Calculated properties

- ScCuTe2 in P3m1, #156, (11-20) slab, 8.5 Å thick layer: PBE IP 4.94 eV
- zabuyelite (Li2CO3) in C2/c, (001) surface, 8.7 Å film: PBE0@PBE IP 7.89 eV
- hexagonal ZnS, (11-20) slab, 5.7 Å thick layer: HSE06 IP 6.91 eV; vs expt.: ZnS (phase not stated): ionisation energy 7.5 eV (photothreshold)
- 2H-GaP, (11-20) slab, 5.7 Å thick layer: WC IP 5.69 eV; vs expt.: GaP (F-43m): ionisation energy 6.01 eV